Simulation summary

RhAgTe4 (space group P2/m) / DFT (r2SCAN) / formation energy: -0.24 eV/atom